Computed values

Within binary-encounter-Bethe (BEB) theory on Hartree-Fock orbitals with an ωB97M-V threshold, gaseous BiMe3 (name: trimethylbismuth) (remark: not checked against measurements) is found to have a maximum total EI cross section of 14.1 Å² and an electron energy at which the ionization cross section peaks of 64 eV.
gaseous CrOF2 (name: difluorooxochromium) was studied in binary-encounter-Bethe (BEB) theory on Hartree-Fock orbitals with an ωB97M-V threshold (remark: not checked against measurements; Hartree-Fock's electronic state may differ from DFT's), where its maximum total EI cross section equals 5.76 Å² and its electron energy at which the ionization cross section peaks equals 122 eV.
gaseous Sn(tBu)(NMe2) (name: (tert-butyl)(dimethylamido)tin) was studied in binary-encounter-Bethe (BEB) theory on Hartree-Fock orbitals with an ωB97M-V threshold (remark: not checked against measurements), where its maximum total EI cross section equals 22.9 Å² and its electron energy at which the ionization cross section peaks equals 70 eV.
gaseous SiF3(NH2) (name: aminotrifluorosilane) was studied in binary-encounter-Bethe (BEB) theory on Hartree-Fock orbitals with an ωB97M-V threshold (remark: not checked against measurements), where its maximum total EI cross section equals 7.06 Å² and its electron energy at which the ionization cross section peaks equals 108 eV.
gaseous CH2F2 (name: difluoromethane) was studied in binary-encounter-Bethe (BEB) theory on Hartree-Fock orbitals with an ωB97M-V threshold (remark: its ionization threshold is unsure), where its maximum total EI cross section equals 4.25 Å².
gaseous Ru(chd)(CO)3 (name: tricarbonyl(1,3-cyclohexadiene)ruthenium) was studied in binary-encounter-Bethe (BEB) theory on Hartree-Fock orbitals with an ωB97M-V threshold (remark: not checked against measurements; Hartree-Fock's electronic state may differ from DFT's), where its maximum total EI cross section equals 25.7 Å² and its electron energy at which the ionization cross section peaks equals 84 eV.
Within binary-encounter-Bethe (BEB) theory on Hartree-Fock orbitals with an ωB97M-V threshold, gaseous InMe2(OtBu) (name: (tert-butoxo)dimethylindium) (remark: not checked against measurements) is found to have a maximum total EI cross section of 22.0 Å² and an electron energy at which the ionization cross section peaks of 78 eV.
gaseous Fe(allyl)2 (name: bis(allyl)iron) was studied in binary-encounter-Bethe (BEB) theory on Hartree-Fock orbitals with an ωB97M-V threshold (remark: not checked against measurements; Hartree-Fock's electronic state may differ from DFT's), where its maximum total EI cross section equals 17.7 Å² and its electron energy at which the ionization cross section peaks equals 79 eV.
gaseous RhF2Cl (name: chlorodifluororhodium) was studied in binary-encounter-Bethe (BEB) theory on Hartree-Fock orbitals with an ωB97M-V threshold (remark: not checked against measurements; Hartree-Fock's electronic state may differ from DFT's), where its maximum total EI cross section equals 8.64 Å² and its electron energy at which the ionization cross section peaks equals 98 eV.
gaseous GaH2(OSiMe3) (name: dihydrido(trimethylsiloxo)gallium) was studied in binary-encounter-Bethe (BEB) theory on Hartree-Fock orbitals with an ωB97M-V threshold (remark: not checked against measurements), where its maximum total EI cross section equals 16.9 Å² and its electron energy at which the ionization cross section peaks equals 75 eV.
Within binary-encounter-Bethe (BEB) theory on Hartree-Fock orbitals with an ωB97M-V threshold, gaseous SnH2Br (name: bromodihydridotin) (remark: not checked against measurements) is found to have a maximum total EI cross section of 9.13 Å² and an electron energy at which the ionization cross section peaks of 56 eV.
gaseous BiF3 (name: bismuth trifluoride) was studied in binary-encounter-Bethe (BEB) theory on Hartree-Fock orbitals with an ωB97M-V threshold (remark: not checked against measurements), where its maximum total EI cross section equals 6.19 Å² and its electron energy at which the ionization cross section peaks equals 106 eV.
Within binary-encounter-Bethe (BEB) theory on Hartree-Fock orbitals with an ωB97M-V threshold, gaseous InH2Et (name: ethyldihydridoindium) (remark: not checked against measurements) is found to have a maximum total EI cross section of 10.6 Å² and an electron energy at which the ionization cross section peaks of 72 eV.
Within binary-encounter-Bethe (BEB) theory on Hartree-Fock orbitals with an ωB97M-V threshold, gaseous InCl3(OH2) (name: aquatrichloroindium) (remark: not checked against measurements) is found to have a maximum total EI cross section of 15.0 Å² and an electron energy at which the ionization cross section peaks of 75 eV.
Within binary-encounter-Bethe (BEB) theory on Hartree-Fock orbitals with an ωB97M-V threshold, gaseous ScF2 (name: scandium difluoride) (remark: not checked against measurements; Hartree-Fock's electronic state may differ from DFT's) is found to have a maximum total EI cross section of 5.37 Å² and an electron energy at which the ionization cross section peaks of 96 eV.
Within binary-encounter-Bethe (BEB) theory on Hartree-Fock orbitals with an ωB97M-V threshold, gaseous InH(OH)2 (name: hydridodihydroxoindium) (remark: not checked against measurements) is found to have a maximum total EI cross section of 7.78 Å² and an electron energy at which the ionization cross section peaks of 92 eV.
Within binary-encounter-Bethe (BEB) theory on Hartree-Fock orbitals with an ωB97M-V threshold, gaseous GeCl2Br2 (name: dibromodichlorogermane) (remark: not checked against measurements) is found to have a maximum total EI cross section of 15.9 Å² and an electron energy at which the ionization cross section peaks of 67 eV.
Within binary-encounter-Bethe (BEB) theory on Hartree-Fock orbitals with an ωB97M-V threshold, gaseous RuOF3 (name: trifluorooxoruthenium) (remark: not checked against measurements; Hartree-Fock's electronic state may differ from DFT's) is found to have a maximum total EI cross section of 7.58 Å² and an electron energy at which the ionization cross section peaks of 120 eV.
gaseous BCl3(SMe2) (name: trichloro(dimethyl sulfide)boron) was studied in binary-encounter-Bethe (BEB) theory on Hartree-Fock orbitals with an ωB97M-V threshold (remark: not checked against measurements), where its maximum total EI cross section equals 20.0 Å² and its electron energy at which the ionization cross section peaks equals 71 eV.
Within binary-encounter-Bethe (BEB) theory on Hartree-Fock orbitals with an ωB97M-V threshold, gaseous CuHCl (name: chlorohydridocopper) (remark: not checked against measurements; Hartree-Fock's electronic state may differ from DFT's) is found to have a maximum total EI cross section of 7.08 Å² and an electron energy at which the ionization cross section peaks of 70 eV.
Within binary-encounter-Bethe (BEB) theory on Hartree-Fock orbitals with an ωB97M-V threshold, gaseous Sb(CF3)3 (name: tris(trifluoromethyl)antimony) (remark: not checked against measurements) is found to have a maximum total EI cross section of 15.2 Å² and an electron energy at which the ionization cross section peaks of 116 eV.
gaseous AlEt (name: ethylaluminium) was studied in binary-encounter-Bethe (BEB) theory on Hartree-Fock orbitals with an ωB97M-V threshold (remark: not checked against measurements), where its maximum total EI cross section equals 9.78 Å² and its electron energy at which the ionization cross section peaks equals 59 eV.
Within binary-encounter-Bethe (BEB) theory on Hartree-Fock orbitals with an ωB97M-V threshold, gaseous GaH2I (name: dihydridoiodogallium) (remark: not checked against measurements) is found to have a maximum total EI cross section of 9.16 Å² and an electron energy at which the ionization cross section peaks of 58 eV.
Within binary-encounter-Bethe (BEB) theory on Hartree-Fock orbitals with an ωB97M-V threshold, gaseous WF3Cl (name: chlorotrifluorotungsten) (remark: not checked against measurements; Hartree-Fock's electronic state may differ from DFT's; a ground state's spin is unsure) is found to have a maximum total EI cross section of 9.38 Å² and an electron energy at which the ionization cross section peaks of 96 eV.